{"compound": "normal Si-Si bond close to the SiO2/Si0.25Ge0.75(001) interface, with the Si0.25Ge0.75 relaxed", "system": "0.4 Å into the Si0.25Ge0.75 from interface 1, at a site bonded to 1 Ge + 1 O + 2 Si, Fermi level at the VBM of Si0.25Ge0.75", "method": "HISS", "remark": "one site in one model; not checked against measurements", "formation energy of the 0 charge state from the as-built neutral site [eV]": 0.00}
{"compound": "a regular Hf atom (as a self-trapping site) near the interface of amorphous HfO2 on amorphous In3GaZn2O8", "system": "2.4 Å into the amorphous HfO2 from interface 1, at a site bonded to 6 O, Fermi level at the VBM of amorphous In3GaZn2O8", "method": "r2SCAN", "remark": "one site in one model; not checked against measurements", "formation energy of the 0 charge state from the as-built neutral site [eV]": 0.00}
{"compound": "a regular O atom (as a self-trapping site) near the interface of amorphous Al2O3 on amorphous InGaZn4O7", "system": "1.8 Å into the amorphous Al2O3 from interface 1, at a site bonded to 2 Al, Fermi level at the VBM of amorphous InGaZn4O7", "method": "HSE06", "remark": "one site in one model; not checked against measurements", "formation energy of the 0 charge state from the as-built neutral site [eV]": 0.00}
{"compound": "unbroken Ge-Si bond near the SiO2-on-Ge(001) interface", "system": "0.2 Å into the amorphous SiO2 from interface 2, at a site bonded to 2 Ge + 1 O + 1 Si, Fermi level at the VBM of Ge", "method": "r2SCAN", "remark": "one site in one model; a lower state of another sort isn't counted; not checked against measurements", "formation energy of the 0 charge state from the as-built neutral site [eV]": 0.00}